Q: What does r²SCAN give for SiO2 in P41212 (α-cristobalite structure, in tension along [100], other stresses relaxed) (remark: not checked against measurements)?
A: The critical engineering strain ε_c at peak tensile stress is 37.1 %.

Task: estimate the RPBE result for tetragonal TaAl3 in I4/mmm (D0₂₂, ideal tension in [111], relaxed transverse and shear stresses) (remark: not checked against measurements; in r2SCAN an instability sets in before the peak).
Answer: critical engineering strain ε_c at peak tensile stress 25 %